formula	symmetry	case	functional	remark	result
Ir4P4TeSe3	R3	on the lattice of Ir4As4TeSe3	GGA-PBEsol	-	lowest optical phonon at the zone centre (negative if imaginary) 110.7 cm⁻¹
AlGaSnI6	R3	-	PET-OMat-S+D3(BJ) (machine-learned potential)	-	lowest optical phonon at the zone centre (negative if imaginary) 22.96 cm⁻¹
rhombohedral Pd$_{3}$TeSe$_{5}$	R3	-	MACE-MPA-0 (machine-learned potential)	-	lowest optical phonon at the zone centre (negative if imaginary) 81.70 cm⁻¹
Cu2Al2SeS3	C2	+2% uniaxial strain along [010], other dimensions held	PET-OMAD-S (machine-learned potential)	-	lowest optical phonon at the zone centre (negative if imaginary) 68.84 cm⁻¹
Ga4Al2N3As3	P-4m2	-	GGA-PBEsol	-	lowest optical phonon at the zone centre (negative if imaginary) 59.78 cm⁻¹
trigonal Ti$_{2}$MoVN$_{4}$	P3m1	-	r²SCAN	-	lowest optical phonon at the zone centre (negative if imaginary) 152.7 cm⁻¹
monoclinic Nb$_{5}$VMo$_{2}$	C2	-3% uniaxial strain along [100]	PET-OMat-S (machine-learned potential)	-	lowest optical phonon at the zone centre (negative if imaginary) 142.8 cm⁻¹
monoclinic Rb$_{2}$TiF$_{4}$Cl$_{2}$	C2/m	-	r²SCAN	-	lowest optical phonon at the zone centre (negative if imaginary) 36.63 cm⁻¹; mean electronic relative permittivity 2.488; long-wavelength refractive index (mean over directions) 1.577
orthorhombic V$_{2}$Rh$_{3}$	Immm	at 12 GPa	r²SCAN	-	lowest optical phonon at the zone centre (negative if imaginary) 100.1 cm⁻¹
orthorhombic ordered Sn$_{0.5}$Ge$_{0.5}$	Imm2	+3.38% shear strain between [010] and [100]	GFN1-xTB (tight binding)	-	lowest optical phonon at the zone centre (negative if imaginary) 25.62 cm⁻¹
tetragonal Zn$_{3}$Al	I4/mmm	-	HSEsol	-	lowest optical phonon at the zone centre (negative if imaginary) 115.5 cm⁻¹
tetragonal Mg$_{2}$Y$_{2}$Au$_{2}$AgZn	P$\bar{4}$m2	-	PET-MAD-S 1.6 (machine-learned potential)	-	lowest optical phonon at the zone centre (negative if imaginary) 17.94 cm⁻¹
monoclinic ZnN$_{6}$	P2$_{1}$/c	+0.5% biaxial strain in the (100) plane	rVV10	-	lowest optical phonon at the zone centre (negative if imaginary) 30.81 cm⁻¹
monoclinic Li$_{2}$Tl$_{2}$STe$_{3}$	C2	-	GGA-PBEsol	-	lowest optical phonon at the zone centre (negative if imaginary) 35.62 cm⁻¹
trigonal BaSrPd$_{2}$As$_{2}$	P$\bar{3}$m1	-	GGA-PBEsol	-	lowest optical phonon at the zone centre (negative if imaginary) 61.44 cm⁻¹; resistivity from phonons at 300 K (in the basal plane) 31.35 μΩ cm; electron-phonon coupling constant λ 0.697
tetragonal Al$_{4}$NPAs$_{2}$	I$\bar{4}$	-	GFN1-xTB (tight binding)	-	lowest optical phonon at the zone centre (negative if imaginary) 83.31 cm⁻¹
cubic AuCuSb	F$\bar{4}$3m	on the lattice of AuSnSb	LDA	-	lowest optical phonon at the zone centre (negative if imaginary) -36.80 cm⁻¹
O1-NiO2	P-3m1	+3% shear strain between [11-20] and [0001]	rVV10	doubtful: it relaxed to a cell whose proportions differ from the given one's by over 8%	lowest optical phonon at the zone centre (negative if imaginary) 471.2 cm⁻¹
Mg5ZnO6	P-6m2	at 8 GPa	GGA-PBEsol	-	lowest optical phonon at the zone centre (negative if imaginary) 117.8 cm⁻¹; mean lattice thermal conductivity at 300 K 36.60 W/(m K); lattice thermal conductivity across the c axis at 300 K 34.19 W/(m K); lattice thermal conductivity along the c axis at 300 K 41.42 W/(m K); mean lattice thermal conductivity at 300 K with a single isotope of each element 38.49 W/(m K)
rhombohedral ordered CdS$_{0.8}$Se$_{0.2}$	R3m	-	HSE03	-	lowest optical phonon at the zone centre (negative if imaginary) 28.30 cm⁻¹
monoclinic FeNi$_{2}$Te$_{4}$	C2/m	at 10 GPa	r²SCAN	-	lowest optical phonon at the zone centre (negative if imaginary) 61.85 cm⁻¹
monoclinic BaSrBi$_{2}$O$_{2}$Te$_{3}$	Cm	-	HSE	-	lowest optical phonon at the zone centre (negative if imaginary) 40.76 cm⁻¹
Cd₃SSeTe	Cm, monoclinic	-	SevenNet-0 (machine-learned potential)	-	lowest optical phonon at the zone centre (negative if imaginary) 39.46 cm⁻¹
hexagonal Ba$_{3}$B$_{2}$Ti$_{3}$O$_{12}$	P$\bar{6}$2m	-	r²SCAN	doubtful: two programs disagree under PBEsol	lowest optical phonon at the zone centre (negative if imaginary) -154.9 cm⁻¹
B8 BaO	-	-1% biaxial strain in the (11-20) plane	MACE-MPA-0 (machine-learned potential)	-	lowest optical phonon at the zone centre (negative if imaginary) 79.47 cm⁻¹
SrAgSi3	I4mm	-	MACE-MPA-0 (machine-learned potential)	-	lowest optical phonon at the zone centre (negative if imaginary) 89.42 cm⁻¹
orthorhombic Sc$_{2}$Se$_{3}$	Pnma	-	SevenNet-0 (machine-learned potential)	-	lowest optical phonon at the zone centre (negative if imaginary) 33.90 cm⁻¹
B1 ScN	-	-3% biaxial strain in the (110) plane	HSE	-	lowest optical phonon at the zone centre (negative if imaginary) 309.9 cm⁻¹
cubic HfWIn$_{4}$	F$\bar{4}$3m	-	HSE	-	lowest optical phonon at the zone centre (negative if imaginary) -75.10 cm⁻¹
tetragonal Cu$_{2}$ZnBr$_{4}$	P$\bar{4}$2m	-	GGA-PBEsol	-	lowest optical phonon at the zone centre (negative if imaginary) 47.83 cm⁻¹
L12 MnNi$_{3}$	Pm$\bar{3}$m	+2% uniaxial strain along [110], other dimensions held	MEAM (force field)	-	lowest optical phonon at the zone centre (negative if imaginary) 199.5 cm⁻¹
rhombohedral Pb$_{3}$Nb$_{2}$O$_{8}$	R$\bar{3}$m	-	r²SCAN	-	lowest optical phonon at the zone centre (negative if imaginary) -42.78 cm⁻¹